Computed values

[transition-state theory on r2SCAN+rVV10] bare W(110), reaction Hf(NMe2)4 → C8H23HfN4* + H* (by C-H scission; Hf(NMe2)4 = tetrakis(dimethylamido)hafnium) at a full inhibitor layer of methanesulfonic acid (bound by MeSO3H → CH3SO3* + ½ H2; 6.1 per nm²), 1.48 nm² cell, gas at 10 Pa (remark: not checked against measurements; an inhibitor lifts off the surface, over an unknown barrier; an unconfirmed saddle; includes a rearrangement of the surface; the inhibitors move aside, over an unknown barrier; with estimated vibrations): activation energy for reaction out of the adsorbed state from the Arrhenius equation at 250 °C = 1.22 eV, log10 of the attempt frequency for reaction from the adsorbed state in s⁻¹ at 250 °C = 8.5, log10 of the forward rate constant from the adsorbed state (s⁻¹) at 250 °C = -3.3, log10 of the probability of reaction per gas-surface collision at 250 °C = -15.8
[transition-state theory on ωB97M-V//r2SCAN+rVV10] amorphous Al2O3 with 7.2×10¹⁴ OH/cm², reaction O-H* + CoCp(CO)2 → O-Co(CO)2* + CpH (CoCp(CO)2 = dicarbonyl(cyclopentadienyl)cobalt), 1.11 nm² cell, gas at 10 Pa (remark: r2SCAN+rVV10 missed its lab check on sticking probabilities; includes a surface proton's move; one patch of a glass that a learned potential made; the slab has a lower form): activation energy for reaction out of the adsorbed state from the Arrhenius equation at 250 °C = 1.62 eV, log10 of the forward rate constant from the adsorbed state (s⁻¹) at 250 °C = -2.7
[transition-state theory on optB88-vdW//r2SCAN+rVV10] amorphous SiO2 with 4.1 OH per nm², reaction C4H10O3P* + H2 → BuPO3H2 + H* at a full inhibitor layer of butylphosphonic acid (bound by BuPO3H2 + OH* → PC4H10O3* + H2O; 3.4 per nm²), 1.45 nm² cell, gas at 10 Pa (remark: r2SCAN+rVV10 missed its lab check on layers' densities and losses; one patch of a glass that a learned potential made; the slab has a lower form): activation energy for reaction out of the adsorbed state from the Arrhenius equation at 250 °C = 1.55 eV, log10 of the forward rate constant from the adsorbed state (s⁻¹) at 250 °C = -5.7, log10 of the backward rate constant (s⁻¹) at 250 °C = 3.6, Arrhenius activation energy for desorption of the gaseous product at 250 °C = 1.50 eV, common logarithm of k_des in s⁻¹ for the volatile product at 250 °C = 4.9, log10 of the probability of reaction per gas-surface collision at 250 °C = -18.1
[transition-state theory on r2SCAN+rVV10] pristine TiN(100), reaction Mo(PhEt)2 → C16H19Mo* + H* (by C-H scission, on the surface's metal atoms; Mo(PhEt)2 = bis(ethylbenzene)molybdenum) at a full inhibitor layer of aniline (bound by aniline → C6H6N* + ½ H2; 4.5 per nm²), 1.78 nm² cell, gas at 10 Pa (remark: not checked against measurements; a structure isn't fully relaxed; from a constrained structure, not a true saddle; with estimated vibrations): activation energy for reaction out of the adsorbed state from the Arrhenius equation at 250 °C = 4.28 eV, log10 of the attempt frequency for reaction from the adsorbed state in s⁻¹ at 250 °C = 12.8, log10 of the forward rate constant from the adsorbed state (s⁻¹) at 250 °C = -28.4, log10 of the probability of reaction per gas-surface collision at 250 °C = -41.3
[transition-state theory on r2SCAN+rVV10] non-crystalline Si3N4 with 4.3 surface NH2 and 4.3 surface NH per square nanometer, reaction N-H* + MoO2Cl2 → N-MoO2Cl* + HCl at a full inhibitor layer of trichloro(propyl)silane (bound by Si(nPr)Cl3 + H* → SiC3H7Cl2* + HCl; 2.6 per nm²), 1.16 nm² cell, gas at 10 Pa (remark: not checked against measurements; from a constrained structure, not a true saddle; its edge-sharing tetrahedra may be unusually reactive; one patch of a glass that a learned potential made; the products lie above the transition state; the slab has a lower form; with estimated vibrations): activation energy for reaction out of the adsorbed state from the Arrhenius equation at 400 °C = 0.93 eV, log10 of the attempt frequency for reaction from the adsorbed state in s⁻¹ at 400 °C = 12.4, log10 of the forward rate constant from the adsorbed state (s⁻¹) at 400 °C = 5.4, log10 of the probability of reaction per gas-surface collision at 400 °C = -8.0
[transition-state theory on ωB97M-V//r2SCAN+rVV10] amorphous HfO2 with 6.7×10¹⁴ OH/cm², reaction OH* + BuPO3H2 → O2P(OH)Bu* + H2O (BuPO3H2 = butylphosphonic acid), 1.19 nm² cell, gas at 10 Pa (remark: r2SCAN+rVV10 missed its lab check on sticking probabilities; a higher saddle may lie on the way; a lower path may exist; one patch of a glass that a learned potential made; with estimated vibrations): activation energy for reaction out of the adsorbed state from the Arrhenius equation at 250 °C = 0.09 eV, log10 of the forward rate constant from the adsorbed state (s⁻¹) at 250 °C = 11.7, log10 of the backward rate constant (s⁻¹) at 250 °C = 11.0, log10 of the probability of reaction per gas-surface collision at 250 °C = 0.0
[transition-state theory on optB88-vdW//r2SCAN+rVV10] clean (0001) surface of ruthenium, reaction SiH(NMe2)3 → Si(NMe2)3* + H* (SiH(NMe2)3 = tris(dimethylamino)silane) at a full inhibitor layer of aniline (bound by aniline → C6H6N* + ½ H2; 1.9 per nm²), 1.57 nm² cell, gas at 10 Pa (remark: not checked against measurements; from a constrained structure, not a true saddle; with estimated vibrations): activation energy for reaction out of the adsorbed state from the Arrhenius equation at 250 °C = 0.44 eV, log10 of the forward rate constant from the adsorbed state (s⁻¹) at 250 °C = 6.2, log10 of the backward rate constant (s⁻¹) at 250 °C = 9.4, log10 of the probability of reaction per gas-surface collision at 250 °C = -3.1
[transition-state theory on optB88-vdW//r2SCAN+rVV10] bare Cu(111), reaction RuO4 → RuO3* + O* at a full inhibitor layer of trichloro(propyl)silane (bound by Si(nPr)Cl3 → SiC3H7Cl2* + Cl*; 2.0 per nm²), less one molecule per cell,, 1.48 nm² cell, gas at 10 Pa (remark: not checked against measurements; its electronic state is in doubt; the inhibitors move aside, over an unknown barrier; with estimated vibrations): activation energy for reaction out of the adsorbed state from the Arrhenius equation at 250 °C = 0.76 eV, log10 of the forward rate constant from the adsorbed state (s⁻¹) at 250 °C = 5.8, log10 of the backward rate constant (s⁻¹) at 250 °C = 10.5, log₁₀ of the forward reaction rate per surface site (s⁻¹) at 250 °C, back reaction ignored = 4.2
[transition-state theory on rev-vdW-DF2//r2SCAN+rVV10] bare Mo(110), reaction MoCp2H2 → MoH(C5H5)2* + H* (MoCp2H2 = bis(cyclopentadienyl)dihydridomolybdenum) at a full inhibitor layer of acetic acid (bound by AcOH → C2H3O* + O* + ½ H2; 3.9 per nm²), less one molecule per cell,, 1.54 nm² cell, gas at 10 Pa (remark: not checked against measurements; a higher saddle may lie on the way; an unconfirmed saddle; the inhibitors move aside, over an unknown barrier; with estimated vibrations): activation energy for reaction out of the adsorbed state from the Arrhenius equation at 250 °C = 0.66 eV, log10 of the forward rate constant from the adsorbed state (s⁻¹) at 250 °C = 6.8, log10 of the backward rate constant (s⁻¹) at 250 °C = 7.1, log10 of the probability of reaction per gas-surface collision at 250 °C = -0.7